DFT results

r²SCAN with half a core hole run on InGaZnO₄ in the amorphous phase, O atom (of a hydroxyl; neighbours Ga at 1.90 Å (which has 4 O), In at 2.29 Å (5 O); H at 0.985 Å; 0.98 Å from the defect) at interstitial H (charge +1; as a hydroxyl; nearest metals Ga at 2.4 Å, Zn at 2.5 Å, In at 2.7 Å, Ga at 2.8 Å and In at 3.1 Å), 1 eV broadening applied, energy calibrant: measured ZnO peak (remark: not checked against measurements; a learned potential made the glass) finished: O K-edge absorption cross section at the 1st of 2 peaks = 0.75 Mb, O K-edge XAS peak cross-section (peak 2 of 2) = 1.44 Mb